First-principles data

Calculations on diiron carbide (space group I4/mcm, #140) (at p = 12 GPa) with BLYP yield a total magnetic moment per atom of 1.1 Bohr magnetons per atom. Experimentally, Fe2C (χ, C2/c) at ambient pressure has a saturation moment per atom of 1.17 μB.
Calculations on Mo3TiS6Te2 (space group P3m1, #156) with rev-vdW-DF2 yield an E_f of -0.9 eV/atom.
Calculations on Tl2H4AsPO8 (space group C2) (on the lattice of Cs2H4AsPO8) with GGA-PBEsol yield an orientationally averaged effective hole mass (harmonic average) of 3.484 m₀.
With r²SCAN, we obtain for intermetallic W2Co2NiRh (space group C2, #5) (ε_biax = +0.8% in the (001) plane) an atomic volume of 13 Å^3/atom.
With PET-OMat-S (machine-learned potential), we obtain for intermetallic Nb5WCr4 (space group P4/mmm, #123) (remark: without LO-TO splitting) a maximum zone-center phonon frequency (no LO-TO splitting) of 270 cm⁻¹.
Calculations on Ca3ZnO4 (calcium zinc oxide) (space group Amm2, #38) with G0W0+BSE yield a median optical transition energy E_med of 7.300 eV.
Calculations on ZnHg2Se2Te (space group I-4m2, #119) with LDA yield an E_f of -0.3 eV/atom.
With GGA-PBE, we obtain for PrNi3Ge2 (praseodymium nickel germanide) (space group P6/mmm, #191) a unit cell dimension a of 5.440 angstrom and a lattice parameter c of 3.697 angstrom.